Calculated properties

compound	system	functional	remark	Bader charge of the O atom [e]
O on N's site in a stack of monoclinic ZrO2(010) between TiN(001) electrodes	4.2 Å inside the electrode from interface 1, at a site bonded to 6 Ti, 9.2×10¹³ per cm²	LAK	one site in one model	-1.48